| formula | system | functional | remark | molecular adsorption energy (negative if bound) [eV] |
|---|---|---|---|---|
| (-111) facet of monoclinic HfO2 bearing 2.3 terminal and 6.9 bridging chlorine atoms per square nanometer | bis(ethylbenzene)molybdenum adsorbed, 1.31 nm² supercell | HSE06-D3(BJ)//r2SCAN+rVV10 | not checked against measurements; an electron probably moves on adsorption; includes the strain of a crowded layer; its electronic state is in doubt | -0.95 |
| pristine TiN(100) | tricarbonyl(trimethylenemethane)ruthenium adsorbed on a full inhibitor layer of benzoic acid (bound by PhCOOH → C7H5O2* + ½ H2; 5.6 per nm²), 1.78 nm² supercell | r2SCAN+rVV10 | not checked against measurements | -0.43 |
| clean (110) surface of tungsten | bis(tert-butylimido)bis(dimethylamido)molybdenum adsorbed on a full inhibitor layer of aniline (bound by aniline → C6H6N* + ½ H2; 2.7 per nm²), less one molecule per cell,, 1.48 nm² supercell | rev-vdW-DF2//r2SCAN+rVV10 | not checked against measurements | -1.04 |
| clean (0001) surface of ruthenium | bis(acetylacetonato)dioxomolybdenum adsorbed, 1.57 nm² supercell | r2SCAN+rVV10 | a bond of the adsorbed molecule is much longer than in the gas | -3.94 |
| amorphous SiO2 with 4.1 OH per nm² after the reaction O-H* + Ru(EtCp)(NC4H4) → O-Ru(EtCp)* + pyrrole | H2 adsorbed, 1.45 nm² supercell | rev-vdW-DF2//r2SCAN+rVV10 | not checked against measurements; one patch of a glass that a learned potential made; the precursor's own reaction is doubtful; the slab has a lower form | -0.36 |